{"compound": "NiGaO3", "space_group": "No. 194", "system": "+1% (11-20) biaxial strain, out-of-plane dimension fixed", "method": "rev-vdW-DF2", "density of states within about 0.2 eV of the Fermi energy [states/eV per atom]": 0.261, "spin polarisation in the vicinity of the Fermi level [%]": 98.45, "largest local magnetic moment (spin contribution) [μ_B]": 0.754}
{"compound": "BaCu2Si", "space_group": "P63/mmc", "method": "GGA-PBEsol", "density of states within about 0.2 eV of the Fermi energy [states/eV per atom]": 0.401, "Voigt–Reuss–Hill shear modulus [GPa]": 27.74, "Young's modulus (Voigt–Reuss–Hill average) [GPa]": 72.90, "C11 [GPa]": 153.1, "C12 [GPa]": 56.77, "C13 [GPa]": 22.57}
{"compound": "BaPdSb2", "space_group": "No. 63", "method": "HSE", "remark": "doubtful", "density of states within about 0.2 eV of the Fermi energy [states/eV per atom]": 0.286}
{"compound": "VIr", "space_group": "No. 51", "method": "HSE", "density of states within about 0.2 eV of the Fermi energy [states/eV per atom]": 0.717, "mean magnitude of the group velocity on the Fermi surface [10⁵ m/s]": 4.358}
{"compound": "Ti2TaCu3", "space_group": "No. 47", "method": "r²SCAN-L", "remark": "doubtful: it relaxed to a cell whose proportions differ from the given one's by over 8%", "density of states within about 0.2 eV of the Fermi energy [states/eV per atom]": 1.058}
{"compound": "Ga2Al3P3Sb2", "space_group": "No. 160", "system": "with the lattice vectors of Ga2Al3P3As2", "method": "DFT-LDA", "density of states within about 0.2 eV of the Fermi energy [states/eV per atom]": 0.061}
{"compound": "AgRhCuSi", "space_group": "No. 216", "system": "with the lattice vectors of IrRhCuSi", "method": "HSE", "density of states within about 0.2 eV of the Fermi energy [states/eV per atom]": 0.332, "mean magnitude of the group velocity on the Fermi surface [10⁵ m/s]": 9.811}
{"compound": "In5Ge", "space_group": "No. 65", "method": "DFT-LDA", "density of states within about 0.2 eV of the Fermi energy [states/eV per atom]": 0.473}